Computed values

a Ga vacancy near the interface of Si3N4 on the polar faces of Al0.25Ga0.75N, 5.8 Å into the Al0.25Ga0.75N from interface 1, the metal face, (0001), of Al0.25Ga0.75N against Si3N4, at a site bonded to 4 N; r2SCAN (remark: one site in one model; the defect moves or rebonds away from this site; a broken-symmetry spin state; the same calculation in HSE06 missed its lab check); effective correlation energy U (charge +2) 0.77 eV; effective correlation energy U (charge +1) -2.01 eV
As vacancy near the pseudomorphic Al₀.₂₅Ga₀.₇₅As/GaAs(001) interface, 9.2 Å into the GaAs from interface 1, at a site bonded to 4 Ga; HSE06 (remark: one site in one model; the defect moves or rebonds away from this site; not converged with the cell's size; this method missed its lab check); effective correlation energy U (charge -1) 0.59 eV; effective correlation energy U (charge -2) -0.46 eV
C on Si's site near the interface of SiO2 on 4H-SiC(11-20), 6.8 Å into the 4H-SiC from interface 1, at a site bonded to 4 C; r2SCAN (remark: one site in one model; the same calculation in HSE06 missed its lab check); effective correlation energy U (charge 0) 4.01 eV
silicon vacancy (V_Si) in the vicinity of the Si(001)-Si₄O₅N₂ interface, 1.0 Å into the Si from interface 1, at a site bonded to 1 O + 3 Si; HISS (remark: one site in one model; a nearby site is lower; a lower state of another sort isn't counted; the same calculation in HSE06 missed its lab check); effective correlation energy U (charge 0) 0.87 eV
an O vacancy near the interface of SiO2 on GaN(1-100), 4.5 Å into the amorphous SiO2 from interface 1, at a site bonded to 2 Si; r2SCAN (remark: one site in one model; not converged with the cell's size; the same calculation in HSE06 missed its lab check); effective correlation energy U (charge +1) -0.94 eV
N replacing O near the interface of an amorphous SiO₂ layer on amorphous InGaZnO₄, 3.0 Å into the amorphous InGaZnO4 from interface 1, at a site bonded to 1 Ga + 1 In + 2 Zn; TASK (remark: one site in one model; includes a wider rearrangement of the stack; not converged with the cell's size; its depth differs with its charge; the same calculation in HSE06 missed its lab check); effective correlation energy U (charge +1) 0.83 eV; effective correlation energy U (charge 0) -0.32 eV
O interstitial near the amorphous Al₂O₃/monolayer MoS₂ interface, 2.1 Å into the amorphous Al2O3 from interface 1, bonded to 1 Al + 1 O at charge +2, bonded to 2 Al + 1 H at charge -2; r2SCAN+rVV10 (remark: one site in one model; the defect moves or rebonds away from this site; its depth differs with its charge; the same calculation in HSE06 missed its lab check); effective correlation energy U (charge 0) 1.50 eV
interstitial oxygen in amorphous indium zinc oxide (In:Zn = 1:3), at a site where it rests at charge 0 as a peroxide ion, with O bonded to Zn at 2.01 Å, Zn at 2.09 Å, In at 2.21 Å, and O bonded to Zn at 1.97 Å, In at 2.15 Å; HSE06 (relaxed in HSE06) (remark: a learned potential made the glass; not checked against measurements, and a related check on crystals missed; one site in one model); effective correlation energy U -0.87 eV
near-interfacial O_i defect in an a-HfO₂/a-InGaZnO₄ stack, 0.0 Å into the amorphous HfO2 from interface 1, bonded to 2 O at charge +2, bonded to 1 Ga + 1 Hf + 1 Zn at charge -2; r2SCAN (remark: one site in one model; includes a wider rearrangement of the stack; the defect moves or rebonds away from this site; the same calculation in HSE06 missed its lab check); effective correlation energy U (charge 0) 1.66 eV
near-interface V_C at Al₂O₃/4H-SiC(0001), 1.4 Å into the 4H-SiC from interface 1, the Si face, (0001), of 4H-SiC against Al2O3, at a site bonded to 4 Si; r2SCAN (remark: one site in one model; the defect moves or rebonds away from this site; the same calculation in HSE06 missed its lab check); effective correlation energy U (charge +1) -0.28 eV; effective correlation energy U (charge 0) 1.26 eV
near-interface V_Ga at Al₂O₃/Ga-terminated GaAs(001), 6.1 Å into the GaAs from interface 1, the upper cation-terminated (001) face of GaAs against Al2O3, at a site bonded to 4 As; HISS (remark: one site in one model; the defect moves or rebonds away from this site; not converged with the cell's size; a broken-symmetry spin state; the same calculation in HSE06 missed its lab check); effective correlation energy U (charge 0) -0.89 eV; effective correlation energy U (charge -1) 0.12 eV
near-interfacial In_i defect in an a-HfO₂/a-In₃GaZn₂O₈ stack, 5.3 Å into the amorphous HfO2 from interface 1, bonded to 6 O at charge +3, bonded to 1 Hf + 4 O at charge +1; r2SCAN (remark: one site in one model; includes a wider rearrangement of the stack; the defect moves or rebonds away from this site; not converged with the cell's size; its depth differs with its charge; the same calculation in HSE06 missed its lab check); effective correlation energy U (charge +2) -0.61 eV
O vacancy near the interface of orthorhombic Hf₀.₅Zr₀.₅O₂(100) on amorphous Al₂O₃, 2.1 Å into the orthorhombic Hf0.5Zr0.5O2 from interface 1, at a site bonded to 2 Hf + 1 Zr; r2SCAN (remark: one site in one model; the same calculation in HSE06 missed its lab check); effective correlation energy U (charge +1) 0.38 eV; effective correlation energy U (charge 0) 0.95 eV; effective correlation energy U (charge -1) -0.30 eV
gallium vacancy in the vicinity of the interface between a pseudomorphic Al₀.₂₅Ga₀.₇₅N layer and GaN(0001), 4.2 Å into the Al0.25Ga0.75N from interface 1, the Ga face, (0001), of GaN against Al0.25Ga0.75N, at a site bonded to 4 N; HSE06 (remark: one site in one model; the defect moves or rebonds away from this site; not converged with the cell's size; this method missed its lab check); effective correlation energy U (charge +3) 0.98 eV
In_P near the interface of pseudomorphic In₀.₅Ga₀.₅As on InP(001), 5.2 Å into the InP from interface 1, at a site bonded to 4 In; r2SCAN (remark: one site in one model; the same calculation in HSE06 missed its lab check); effective correlation energy U (charge 0) 0.31 eV; effective correlation energy U (charge -1) 0.41 eV
near-interfacial C_i defect in an a-Al₂O₃/a-InGaZn₄O₇ stack, 1.3 Å into the amorphous Al2O3 from interface 2, bonded to 2 O + 1 Zn at charge +2, bonded to 1 Al + 1 In + 2 O at charge 0; r2SCAN (remark: one site in one model; includes a wider rearrangement of the stack; not converged with the cell's size; its depth differs with its charge; the same calculation in HSE06 missed its lab check); effective correlation energy U (charge +1) -0.68 eV
interstitial O near the interface of monoclinic HfO2(001) on amorphous SiO2, 2.2 Å into the monoclinic HfO2 from interface 1, bonded to 2 Hf + 1 O at charge +2, bonded to 2 Hf + 1 Si at charge -2; HSE06 (remark: one site in one model; the defect moves or rebonds away from this site; not converged with the cell's size; its depth differs with its charge; this method missed its lab check); effective correlation energy U (charge +1) 0.78 eV; effective correlation energy U (charge 0) 0.38 eV; effective correlation energy U (charge -1) -0.66 eV
nitrogen substituting for oxygen in amorphous indium zinc oxide with In:Zn = 1:2, at an O site originally bonded to Zn at 2.00 Å, In at 2.08 Å, Zn at 2.09 Å, In at 2.09 Å; r2SCAN (remark: a learned potential made the glass; not checked against measurements, and a related check on crystals missed; a single hole may be bound too weakly; one site in one model; may include the glass's own relaxation; includes a lasting rearrangement of the glass; a lower form of another sort isn't counted); effective correlation energy U -0.56 eV
interstitial N near the interface of SiO2 on Si3N4, 1.2 Å into the amorphous SiO2 from interface 1, bonded to 1 N at charge +3, bonded to 3 Si at charge -3; r2SCAN (remark: one site in one model; includes a wider rearrangement of the stack; the defect moves or rebonds away from this site; its depth differs with its charge; the same calculation in HSE06 missed its lab check); effective correlation energy U (charge -1) 1.87 eV
an In vacancy near the interface of Al2O3 on cation-terminated In0.5Ga0.5As(001), 6.4 Å into the In0.5Ga0.5As from interface 2, the lower cation-terminated (001) face of In0.5Ga0.5As against Al2O3, at a site bonded to 4 As; r2SCAN (remark: one site in one model; the defect moves or rebonds away from this site; the same calculation in HSE06 missed its lab check); effective correlation energy U (charge +2) -0.86 eV; effective correlation energy U (charge +1) 0.91 eV; effective correlation energy U (charge 0) -0.42 eV; effective correlation energy U (charge -1) 0.15 eV
O_i in amorphous InGaZnO₄ with a low mass density of 5.53 g/cm³, at a site where it rests at charge 0 as a peroxide ion, with O bonded to Zn at 1.96 Å, In at 2.13 Å, and O bonded to In at 2.18 Å, In at 2.24 Å, In at 2.33 Å; HSE06 (remark: a learned potential made the glass; not checked against measurements, and a related check on crystals missed; a single hole may be bound too weakly; one site in one model; includes a lasting rearrangement of the glass); effective correlation energy U -0.89 eV
Si-site vacancy close to the interface of a HfO₂/SiO₂ bilayer on Si(001), 1.7 Å into the Si from interface 1, the upper (001) face of Si against SiO2, at a site bonded to 4 Si; TASK (remark: one site in one model; includes a wider rearrangement of the stack; not converged with the cell's size; the same calculation in HSE06 missed its lab check); effective correlation energy U (charge -1) 0.62 eV
interstitial H near the interface of SiO2 on relaxed Si0.5Ge0.5(001), 8.6 Å into the Si0.5Ge0.5 from interface 1, bonded to 2 Si at charge +1, bonded to 1 Si at charge -1; r2SCAN (remark: one site in one model; the same calculation in HSE06 missed its lab check); effective correlation energy U (charge 0) -0.42 eV
near-interfacial O_i defect in an a-ZrO₂/a-Al₂O₃ stack, 5.3 Å into the amorphous ZrO2 from interface 1, bonded to 1 O + 2 Zr at charge +2, bonded to 3 Zr at charge -2; r2SCAN (remark: one site in one model; not converged with the cell's size; its depth differs with its charge; the same calculation in HSE06 missed its lab check); effective correlation energy U (charge 0) 0.93 eV; effective correlation energy U (charge -1) -1.27 eV